Compound & Space group & Theory & E$_{form}$ [eV per atom] \\
\hline
tetragonal Ni$_4$BP & P4/mmm & PBEsol & -0.4 \\